DFT results

Task: estimate the RPBE//rev-vdW-DF2 result for the reaction Ru(C2H5)Cp(CO)2* → Ru(C2H5)(CO)2* + (Cp)* on Ru(10-11) (remark: DFT didn't follow the whole path).
Answer: reaction barrier measured from the adsorbed reactant 0.28 eV and ETS relative to the gas-phase reactant -0.45 eV

Q: What does optB88-vdW//rev-vdW-DF2 give for the reaction Rh(cyclo[CCH2CH2CHCHCH2CH2CH])(acac)* → Rh(acac)* + cyclo[CCH2CH2CHCHCH2CH2CH]* on Rh(211) (acac: acetylacetonate) (remark: the same calculation in rev-vdW-DF2 missed its lab check; an adsorbate's ring lies on the surface, and has nearly left its metal)?
A: The reaction barrier measured from the adsorbed reactant is 0.06 eV.

Task: estimate the r2SCAN+rVV10//rev-vdW-DF2 result for detachment of CH2CHCH2 from surface-bound Ni(CH2CHCH2), with both CH2CHCH2 and Ni staying adsorbed, on Ni(111) (remark: the same calculation in rev-vdW-DF2 missed its lab check).
Answer: reaction barrier measured from the adsorbed reactant 0.32 eV

Task: estimate the optB88-vdW//rev-vdW-DF2 result for the reaction Al(CH3)ClI* → AlClI* + CH3* on Al/Cu-terminated θ-CuAl2(101) (remark: the same calculation in rev-vdW-DF2 missed its lab check).
Answer: reaction barrier measured from the adsorbed reactant 0.55 eV and ETS relative to the gas-phase reactant -1.05 eV